Simulation summary

free-standing (011) slab of polar orthorhombic (Pca21) Hf0.5Zr0.5O2 with 16 cation layers, polar axis c, Hf and Zr in alternate planes, bare / r2SCAN+rVV10 (remark: not checked against measurements; it may have no barrier to the lower form; only metastable) / mean nearest-neighbor cation–anion distance in cation layer 13 from the polarization's positive face: 2.125 angstrom / mean nearest-neighbor cation–anion distance in cation layer 14 from the polarization's positive face: 2.126 angstrom / mean nearest-neighbor cation–anion distance in cation layer 15 from the polarization's positive face: 2.132 angstrom / mean nearest-neighbor cation–anion distance in cation layer 16 from the polarization's positive face: 2.082 angstrom